Simulation summary

Compound, System, Theory, Remark, Result
"monoclinic HfO2(-111), OH-terminated with 2.3 terminal and 2.3 bridging groups per nm², where Cl substitutes for OH at 0.8 per nm²", "recoil ejection of Hf from the surface, kick along the outward normal to the Hf atom, which has 6 Hf-O and 1 Hf-Cl bonds to the surface and lies 1.91 Å below the highest atom, 1.31 nm² cell at 0 K", r²SCAN molecular dynamics, "not checked against measurements; may be off, as the trajectory didn't conserve energy well; it passes close to another atom", threshold kick energy for the Hf to escape as HfClO(OH) 23.1 eV
"one Zr adatom at the A step of Ir(111), the step with a square microfacet", -, RPBE, -, adatom energy at the step bottom relative to the terrace -1.232 eV
fluorine incorporated in place of oxygen in the amorphous InGaZnO4 network, "at an O site originally bonded to Ga at 1.89 Å, Zn at 2.07 Å, In at 2.13 Å, Zn at 2.15 Å", HISS, a learned potential made the glass; not checked against measurements; one site in one model, "Fermi level, counted upwards from the conduction band minimum, at which the ion takes two electrons and parts into a neutral O vacancy and a distant ion (charge +1) 0.28 eV"
α-quartz silica, "vacancy–S defect pair (v(O)–S(O)), charge +1, spin 1/2, about C1 symmetry, nucleus: O with 2 Si at 1.61 Å, 1.61 Å from the atom with the most spin", DD-PBE0 on HSE06 geometries, this charge is never the stable one, ¹⁷O hyperfine coupling (A_xx + A_yy + A_zz)/3 -52.3 MHz; ¹⁷O anisotropic HFCC A_aniso (A∥ = A_iso + 2A_aniso) -7.89 MHz; ¹⁷O C_Q -5.42 MHz; spin density integrated over the atom's Voronoi cell 0.050 electrons